We ran DD-PBE0 on a V_O filled by two H in amorphous In-Ga-O, In:Ga = 1:2 (no. of sampled sites that can trap electrons: 8, Fermi level position: CBM) (remark: a learned potential made the glass; not checked against measurements) and found that its share of sites whose stable charge is 0 is 62 % and its share of sites whose stable charge is +2 is 38 %. When low-density amorphous InGaZnO₄ (4.75 g/cm³) with an O vacancy (no. of sampled sites that can trap electrons: 30, Fermi level position: CBM) is calculated with HISS (remark: a learned potential made the glass; not checked against measurements), the share of sites whose stable charge is 0 is 93 % and the share of sites whose stable charge is +2 is 7 %. We ran DFT (r2SCAN) on an O vacancy holding two H in amorphous Ga2O3 (8 sampled sites that can trap electrons, Fermi level at the conduction band minimum) (remark: a learned potential made the glass; not checked against measurements) and found that its share of sites whose stable charge is 0 is 50 % and its share of sites whose stable charge is +2 is 50 %. When an O vacancy in amorphous In-Ga-Zn oxide (In:Ga:Zn = 3:1:2) (25 sampled sites that can trap electrons, Fermi level at the conduction band minimum) is calculated with DD-PBE0 (remark: a learned potential made the glass; not checked against measurements), the share of sites whose stable charge is 0 is 64 % and the share of sites whose stable charge is +2 is 36 %. When O-site vacancy in 1:5 In:Ga amorphous oxide (cation atomic ratio) (no. of sampled sites that can trap electrons: 32, Fermi level position: CBM) is calculated with HISS (remark: a learned potential made the glass; not checked against measurements), the share of sites whose stable charge is 0 is 97 % and the share of sites whose stable charge is +2 is 3 %. We ran DFT (r2SCAN) on O-site vacancy in 1:1 Ga:Zn amorphous oxide (cation atomic ratio) (no. of sampled sites that can trap electrons: 32, Fermi level position: CBM) (remark: a learned potential made the glass; not checked against measurements) and found that its share of sites whose stable charge is 0 is 66 % and its share of sites whose stable charge is +2 is 34 %. We ran DD-PBE0 on oxygen vacancy in 2:1:3 amorphous In-Ga-Zn oxide (In:Ga:Zn cation ratio) (no. of sampled sites that can trap electrons: 27, Fermi level position: CBM) (remark: a learned potential made the glass; not checked against measurements) and found that its share of sites whose stable charge is 0 is 63 % and its share of sites whose stable charge is +2 is 37 %. When an O vacancy in amorphous In-Ga-Zn oxide (In:Ga:Zn = 1:2:1) (30 sampled sites that can trap electrons, Fermi level at the conduction band minimum) is calculated with HSE06 (relaxed in HSE06) (remark: a learned potential made the glass; not checked against measurements), the share of sites whose stable charge is 0 is 70 % and the share of sites whose stable charge is +2 is 30 %.